Computed values

Task: estimate the r2SCAN+SOC result for the (10-10) surface of HfPtGe in P-62m (11.6 Å film).
Answer: calculated energy band gap 0.00 eV

Task: estimate the DFT (r2SCAN) result for Na substituting for Ca (12-fold site) in Ca3Pd9B2Sn in P-3m1 (1 in 6).
Answer: ΔE_sub 1.61 eV

Q: What does DFT (PBEsol) give for Y5SnTe4 in I4/m, #87?
A: The near-Fermi-level density of states (DOS, window half-width ≈ 0.4 eV) is 0.459 states/eV per atom.

Task: estimate the r2SCAN+D3(BJ)-ATM result for YPdAl in Pnma.
Answer: formation enthalpy -0.93 eV per atom

Q: What does HSE06+D3 give for a two-dimensional crystal of copper(III) fluoride in C2/m, #12 (1 layer)?
A: The calculated energy band gap is 3.71 eV.

Q: What does DFT (PBEsol) give for TaRh2Ni in P4/mmm?
A: The near-Fermi-level density of states (DOS, window half-width ≈ 0.4 eV) is 0.666 states/eV per atom.

Q: What does vdW-DF-C09 give for Zr2TaSi2 in P4/mbm, #127 (remark: doubtful: it includes the strain energy of another functional's geometry)?
A: The formation enthalpy is -0.89 eV per atom.

Task: estimate the DFT (PBEsol) result for TiFeCuAl (110) in F-43m, #216 (8.3 Å film) (remark: doubtful).
Answer: electron work function 4.43 eV

Q: What does MACE-MPA-0 (machine-learned potential) give for Y3PtAu2In3 in P-62m, #189 (remark: without LO-TO splitting)?
A: The highest-frequency Γ mode without LO–TO splitting is 151 1/cm.

Q: What does DFT (r2SCAN) give for a neutral Cd interstitial in Cd5HgSSe5 in R3 (24-atom cell, from the pure elements)?
A: The energy of formation is 0.57 eV.

Task: estimate the v2-sregTM result for KAuSeS in I4/m, #87.
Answer: CBM effective mass 0.67 m0

Q: What does HISS give for TiMnO4 (001) in P2/c, #13 (4.9 Å film) (remark: not the ground state)?
A: The largest single-site spin moment (m_max) is 2.709 Bohr magnetons.

Q: What does vdW-DF-C09 give for a substitutional Ta impurity at the Hf site (site 2 of 2) in Hf2Pt2S3Se5 in P3m1, #156 (1 in 8) (remark: doubtful: it includes the strain energy of another functional's geometry)?
A: The ΔE_sub is 2.02 eV.

Task: estimate the DFT (r2SCAN) result for Cd2Zn2S3Se in R3m, #160.
Answer: lattice constant a 4.003 Å and length of lattice vector c 80.03 Å

Task: estimate the PET-OMat-S (machine-learned potential) result for LaNi2GeSb in P4/nmm.
Answer: Voigt–Reuss–Hill shear modulus 33.31 GPa, Young's modulus (Voigt–Reuss–Hill average) 90.18 GPa, elastic stiffness constant C11 172.4 GPa, elastic stiffness constant C12 60.22 GPa, elastic stiffness constant C13 75.61 GPa and elastic stiffness constant C33 157.6 GPa

Task: estimate the DFT (PBEsol) result for Ta12Ag2Ir13 in C2, #5 (far pair) (remark: doubtful: the cells may differ in a second way, such as a distortion that only some of them made, so their differences needn't come from the stated change).
Answer: energy change ΔE on forming the pair from isolated defects -0.182 eV

Q: What does hybrid DFT (HSE06) give for Ca3SeC3 (11-20) in P-6m2, #187 (10.1 Å film)?
A: The IP is 3.59 eV.

Task: estimate the DFT (r2SCAN) result for BaRh4Sn6 (001) in I-42m, #121 (14.4 Å film).
Answer: electron work function 4.20 eV

Q: What does optB88-vdW give for strontium trisulfide (100) in Aea2, #41 (13.5 Å film)?
A: The IP is 4.73 eV.

Experimentally, bulk CuBiS2 (Pnma) has a band gap of 1.65 eV.
Q: What does DFT (r2SCAN) give for CuBiS2 (11-20) in R-3m, #166 (10.4 Å film)?
A: The calculated E_g^dir is 0.754 eV.

Task: estimate the DFT (PBEsol) result for BaAuSn3 in I4mm, #107.
Answer: near-Fermi-level density of states (DOS, window half-width ≈ 0.2 eV) 0.265 states/eV per atom

Task: estimate the LDA (VWN) result for CsCl-type CaPd (110) (14.7 Å film).
Answer: near-Fermi-level density of states (DOS, window half-width ≈ 0.2 eV) 0.404 states/eV per atom

Task: estimate the r2SCAN+D3(BJ) result for SnPtS3Se in Cm.
Answer: lattice constant a 13.16 Å, b 3.634 Å and length of lattice vector c 6.287 Å

Task: estimate the TASK result for HfWS4 (001) in P2_1, #4 (11.7 Å film) (remark: doubtful).
Answer: electron work function 4.54 eV

Task: estimate the DFT (r2SCAN) result for a substitutional Pd impurity at the Au site (6-fold site) in Ba2Pt5Au5 in Pmmm, #47 (1 in 10).
Answer: lattice constant a 4.468 Å, b 5.600 Å, length of lattice vector c 9.817 Å, mean dopant–neighbour distance over the 6 closest atoms 2.739 Å and volumetric strain based on volume per atom -0.695 %

Task: estimate the DFT (r2SCAN) result for NbV2Cr21 in C2/m, #12.
Answer: cell volume per atom 11.7 Å^3/atom

Experiment gives undoped BaSnO3 (perovskite, Pm-3m) a band gap of 3.0 eV (approximate).
Task: estimate the hybrid DFT (HSE06) result for W substituting for Sn in cubic BaSnO3 in Pm-3m (1 in 8).
Answer: calculated largest energy gap near the Fermi level 2.270 eV and calculated E_gap (HOMO-LUMO) 0.000 eV

Task: estimate the rVV10 result for a neutral Nb vacancy defect (next to 6 Se) in NbWS2Se2 in P3m1, #156 (48-atom cell, from the pure elements).
Answer: energy of formation 3.37 eV

Task: estimate the DFT (PBEsol) result for neutral interstitial Ge in SnGe11 in Pmm2, #25 (24-atom cell, Ge-rich).
Answer: energy of formation 2.84 eV

Q: What does PBEsol+DMFT give for Mg2WMoO6 in R3, #146?
A: The largest paramagnetic-state d-shell local moment at long times is 2.294 Bohr magnetons and the maximum equal-time d-shell moment is 2.619 Bohr magnetons.

Task: estimate the r2SCAN+D3(BJ) result for Zr2TaSe5Te in Cm, #8.
Answer: average distance from Se to its 3 nearest neighbors 2.653 Å

Q: What does DFT (PBEsol) give for Sc2BiSe in R3m, #160?
A: The near-Fermi-level density of states (DOS, window half-width ≈ 0.2 eV) is 0.708 states/eV per atom and the mean carrier speed at the Fermi energy is 3.224 10⁵ m/s.